Simulation summary

beta-Si3N4 (space group P63/m), vacancy of N, charge 0, spin 1/2, on the N site with 3 Si at a mean 1.73 Å, about Cs symmetry, nucleus: N with 3 Si at 1.73 Å, 4.37 Å from the atom with the most spin, mean of 2 alike by r2SCAN on HSE06 geometries => ¹⁴N quadrupole coupling constant e²qQ/h -2.28 MHz, N↑ − N↓ in the atom's Voronoi cell 0.005 electrons